surface reaction Si2H6(ad) → SiH3SiH2(ad) + H(ad) on the Si termination of C54-TiSi2(111) in the presence of 15.4 preadsorbed F atoms per nm², cell cross-section 1.36 nm^2; r²SCAN+rVV10//rev-vdW-DF2 (remark: the same calculation in rev-vdW-DF2 missed its lab check on clean surfaces' barriers; the layer has a lower arrangement that the search missed; the surface itself rearranges; counts from the reactant's rearranged layer; the top may be too high, as its layer is in a higher form than the reactant's; may include a further rebuilding of the surface); transition-state energy relative to the gas-phase reactant 1.18 eV
elementary step HCOOH(ad) → CHOH(ad) + O(ad) on acac-modified Ir(111) (ligand density 1.9 nm⁻²), 1.61 nm² cell, acac: acetylacetonate; r²SCAN+rVV10//rev-vdW-DF2 (remark: the same calculation in rev-vdW-DF2 missed its lab check on clean surfaces' barriers; any barrier to entering the layer is left out); transition-state energy relative to the gas-phase reactant 0.01 eV
elementary step CH3OH* → CH3O* + H* on Br-covered Mo(321) with 6.3 preadsorbed Br atoms per nm², cell cross-section 1.11 nm^2; r²SCAN+rVV10//rev-vdW-DF2 (remark: the same calculation in rev-vdW-DF2 missed its lab check on clean surfaces' barriers; any barrier to entering the layer is left out); transition-state energy relative to the gas-phase reactant -0.58 eV
the reaction HCOOH* → HCO* + OH* on Ru(0001) precovered with 5.9 O per nm², 1.02 nm² cell; optB88-vdW//rev-vdW-DF2 (remark: the same calculation in rev-vdW-DF2 missed its lab check on clean surfaces' barriers; the barrier may be too high, as the path starts above the reactants' lowest state; any barrier to entering the layer is left out); transition-state energy relative to the gas-phase reactant -0.18 eV
CH3CH2OH* → CH3CH2O* + H* on Rh(111) with 2.5 Me-amd per nm², 1.57 nm² cell, Me-amd: N,N'-dimethylacetamidinate; rev-vdW-DF2 (remark: this method missed its lab check on clean surfaces' barriers; any barrier to entering the layer is left out); transition-state energy relative to the gas-phase reactant -0.09 eV
reaction Ru(tmm)(CO)3* → Ru(CH2C(CH)CH2)(CO)3* + H* on Al-terminated RuAl(100) precovered with 6.2 CH3 per nm², 1.61 nm² cell, tmm: trimethylenemethane; RPBE//rev-vdW-DF2 (remark: the barrier may be too high, as the path starts above the reactants' lowest state; the barrier may be too low, as DFT didn't follow the whole path); transition-state energy relative to the gas-phase reactant 3.12 eV; TS energy shift, covered minus clean surface, gas-referenced 1.92 eV
the reaction SiH3N(CH3)2* → N(CH3)2* + SiH3* on Ru/Si-terminated CsCl-type RuSi(110) precovered with 7.2 Cl per nm², 0.97 nm² cell; r²SCAN+rVV10//rev-vdW-DF2 (remark: the same calculation in rev-vdW-DF2 missed its lab check on clean surfaces' barriers; the barrier may be too high, as the path starts above the reactants' lowest state; the layer rearranges into a higher form than its reference, and a lower one may exist; only an estimate, as no saddle converged); transition-state energy relative to the gas-phase reactant 1.62 eV; TS energy shift, covered minus clean surface, gas-referenced 2.80 eV
bond scission SiHCl3* → SiHCl2* + Cl* on Ni/Si-terminated NiSi(111) bearing 1.9 coadsorbed dimethylaminopropoxide (dmap) per nm², 1.54 nm² cell, dmap: 1-dimethylamino-2-propoxide; RPBE//rev-vdW-DF2 (remark: the layer has a lower arrangement that the search missed; any barrier to entering the layer is left out; the saddle is mainly another motion than the bond's breaking); transition-state energy relative to the gas-phase reactant 1.37 eV
reaction CO2* → CO* + O* on Si-terminated tetragonal MoSi2(112) precovered with 9.7 CO per nm², cell cross-section 1.24 nm^2; RPBE//rev-vdW-DF2 (remark: the layer has a lower arrangement that the search missed; the surface itself rearranges; the layer rearranges into a higher form than its reference, and a lower one may exist; may include a further rebuilding of the surface); transition-state energy relative to the gas-phase reactant 1.77 eV; TS energy shift, covered minus clean surface, gas-referenced 1.27 eV
the reaction ZrCpCl3* → ZrCpCl2* + Cl* on Si-terminated ZrSi2(021) (axes c < a < b); RPBE//rev-vdW-DF2 (remark: the barrier may be too low, as DFT didn't follow the whole path); transition-state energy relative to the gas-phase reactant 0.26 eV
the reaction Al(CH3CH(CH2)CH3)3* → Al(CH3CH(CH2)CH3)2* + CH3CH(CH2)CH3* on Al-terminated θ-CuAl2(001) precovered with 5.5 I per nm², 1.83 nm² cell; r²SCAN+rVV10//rev-vdW-DF2 (remark: the same calculation in rev-vdW-DF2 missed its lab check on clean surfaces' barriers; the surface itself rearranges; the layer rearranges into a higher form than its reference, and a lower one may exist; the search may have missed a lower arrangement of the layer; only an estimate, as no saddle converged); transition-state energy relative to the gas-phase reactant 0.08 eV
reaction Co(iPr-amd)2* → Co(CH3CH(CH3)NC(CH2)NCH(CH3)CH3)(iPr-amd)* + H* on Si-terminated CoSi2(111) precovered with 6.1 H per nm², 1.49 nm² cell, iPr-amd: N,N'-diisopropylacetamidinate; RPBE//rev-vdW-DF2 (remark: any barrier to entering the layer is left out; may be bound too weakly, as this method favours another spin); transition-state energy relative to the gas-phase reactant 2.64 eV